First-principles data

formula & space group & theory & result \\
\hline
ZrNiAl & P-62m & DFT (r2SCAN) & lowest antisite pair formation energy 1.41 eV \\
CaPtTeO6 & P312 & DFT (r2SCAN) & D$_{calc}$ 6.47 g cm⁻³; decomposition energy ΔE$_d$ (compound minus competing phases) -53 meV per atom; cohesive energy 4.58 eV atom⁻¹ \\